Calculated properties

1. B4 La1 Ru4 in P4_2/n, #86: r²SCAN formation energy from the elements -0.5 eV atom⁻¹
2. Th5Pb3 in P63/mcm, (0001) surface: r²SCAN work function 3.0 eV
3. Mn2Sn3O8 in P63mc, element: Li: r2SCAN+U avg. E_bind per interstitial Li atom 1.57 eV, average Li insertion potential vs. Li metal 1.57 V, volumetric swelling on lithium uptake 3.3 %, energy above the convex hull of competing phases when fully loaded with lithium 66 meV per atom
4. Ca2Pt7AlP3 in I-4m2, (116) surface: the study of adsorption in BEEF-vdW (on RPBE's structures) Bayesian error estimate for the CO adsorption energy (BEEF-vdW) 0.11 eV
5. Er2 O2 Se1 in P-3m1, #164: HSE06 (remark: 4f levels left out) calculated band gap 3.1 eV
6. Ga1 Li1 Zn2 in Fm-3m, #225: r²SCAN B_0 65 GPa
7. Ca2Ni3Rh in R-3m: r2SCAN+rVV10, for its lowest face surface energy 1.48 J/m2, WF 2.78 eV
8. brownmillerite Ca2MnFeO5: r2SCAN+U volumetric mass density 4.07 g cm⁻³, energy relative to the most stable decomposition products 6 meV per atom